Calculated properties

## α-cristobalite SiO2(101) with 4.9 single silanols per nm², N atom (in C6H15HfN2; bonded to 2 C and Hf; accepting an H bond from O) of the adsorbed product of the step O-Hf(NEtMe)3* → O-Hf(NEtMe)(NMeCHMe)* + HNEtMe (earlier: Hf(NEtMe)4 binds at O-H and loses NEtMe as HNEtMe), coverage 0.61 per nm²
r2SCAN ΔSCF on r2SCAN+rVV10 geometries results
remark: its lab check passed, but had no case like this; the product may have lower forms
nitrogen 1s ionisation energy referred to the adsorbate-free surface's vacuum level after calibration against a single measured line: 403.16 eV

## bare β-Si3N4(10-10), surface N atom (bonded to 3 Si; 2.0 Å below the adsorbate-free surface's top heavy atom; N-Si 1.73 to 1.77 Å) beside reacted HfCl4 (split into Cl2Hf (on N and Si) and 2 × Cl (on Si)), coverage 0.76 per nm²
r2SCAN ΔSCF on r2SCAN+rVV10 geometries results
remark: its lab check passed, but had no case like this; other products may be lower
nitrogen 1s ionisation energy referred to the adsorbate-free surface's vacuum level after calibration against a single measured line: 403.57 eV
binding energy offset of the nitrogen 1s photoemission peak from the substrate's own peak: 0.06 eV
N 1s CLS in the initial-state approximation, relative to the substrate peak: 0.14 eV
ΔBE_final(N 1s) vs. substrate peak: -0.08 eV

## bare NiSi(010), in the setting Pnma, whose b is the shortest axis, N atom (bonded to H and 2 C, and to Si of the surface) of intact adsorbed HNMe2, coverage 0.89 per nm²
PBEsol ΔSCF on r2SCAN+rVV10 geometries results
remark: its lab check passed, but had no case like this; the thin slab distorts; the surface is metastable, as it has a lower form
N 1s core-electron binding energy (CEBE) from EF on a scale anchored to one measured line: 401.05 eV

## bare Ru(0001), N atom (bonded to 2 C and Zr, and to Ru of the surface; one of 3 alike) of intact adsorbed ZrCp(NMe2)3, coverage 0.99 per nm²
PBEsol ΔSCF on r2SCAN+rVV10 geometries results
remark: its lab check passed, but had no case like this
N 1s core-electron binding energy (CEBE) from EF on a scale anchored to one measured line: 399.00 eV

## amorphous HfO2 with 6.7 OH groups/nm², N atom (bonded to 2 C and Zr; one of 2 alike) of intact adsorbed ZrCp(NMe2)3, adsorption density 0.84 nm⁻²
HSE06 ΔSCF on r2SCAN+rVV10 geometries results
remark: its lab check passed, but had no case like this; one small patch, and a learned potential made the glass; a bond of the surface opens
nitrogen 1s ionisation energy referred to the adsorbate-free surface's vacuum level after calibration against a single measured line: 402.00 eV

## clean (110)-oriented RuAl surface, N atom (bonded to O and Co, and to 2 Ru and Al of the surface) of intact adsorbed Co(CO)3(NO), adsorption density 1.00 nm⁻²
RPBE ΔSCF on r2SCAN+rVV10 geometries results
remark: its lab check passed, but had no case like this; at best metastable, as a reacted form is lower
N 1s core-electron binding energy (CEBE) from EF on a scale anchored to one measured line: 399.53 eV

## clean Ir(111) surface, N atom (bonded to N, and to Ir of the surface) of intact adsorbed N2, adsorption density 0.98 nm⁻²
PBEsol ΔSCF on r2SCAN+rVV10 geometries results
N 1s core-electron binding energy (CEBE) from EF on a scale anchored to one measured line: 400.61 eV

## O-covered Mo(110) (0.50 ML, threefold sites, 2×1), N atom (bonded to C and N, and to Mo of the surface) of intact adsorbed 1,2,4-triazole, adsorption density 0.89 nm⁻²
r2SCAN ΔSCF on r2SCAN+rVV10 geometries results
remark: its lab check passed, but had no case like this
N 1s core-electron binding energy (CEBE) from EF on a scale anchored to one measured line: 400.30 eV

## clean (100)-oriented TiN surface, surface N atom (bonded to 5 Ti, and to Si of the adsorbate; 0.3 Å above the adsorbate-free surface's top heavy atom) beside the adsorbed product of the step SiMe3Cl → SiMe3* + Cl*, adsorption density 0.86 nm⁻²
RPBE ΔSCF on r2SCAN+rVV10 geometries results
remark: its lab check passed, but had no case like this; the product may have lower forms
N 1s core-electron binding energy (CEBE) from EF on a scale anchored to one measured line: 397.53 eV
binding energy offset of the nitrogen 1s photoemission peak from the substrate's own peak: 0.31 eV

## GaN(10-10), with one NH2 on each top Ga and one H on each top N, surface N atom (bonded to H and 3 Ga; donating an H bond to N; 1.8 Å below the surface's top heavy atom; one of 6 alike)
PBEsol ΔSCF on r2SCAN+rVV10 geometries results
remark: its lab check passed, but had no case like this
EB(N 1s) (E_vac = 0, calibrated to one experimental line): 402.04 eV
binding energy offset of the nitrogen 1s photoemission peak from the substrate's own peak: 0.80 eV

## pristine α-Al2O3(0001), N atom (bonded to 3 Si, and to Al of the surface) of intact adsorbed trisilylamine, adsorption density 0.73 nm⁻²
HSE06 ΔSCF on r2SCAN+rVV10 geometries results
remark: its lab check passed, but had no case like this; at best metastable, as a reacted form is lower
nitrogen 1s ionisation energy referred to the adsorbate-free surface's vacuum level after calibration against a single measured line: 403.17 eV